First-principles data

A pair made of an Y-on-Al substitution and a vacant O site in sapphire (Al2O3) (charge +1, spin 1/2, about C1 symmetry, nucleus: Al with 5 O at 1.79 to 1.98 Å, 2.94 Å from the atom with the most spin) was studied in PBEsol on HSE06 geometries (remark: the isotropic part lacks core polarization), where its ²⁷Al Fermi contact coupling A_iso equals 57.8 MHz and its ²⁷Al anisotropic hyperfine constant b (A∥ = a + 2b) equals 8.12 MHz.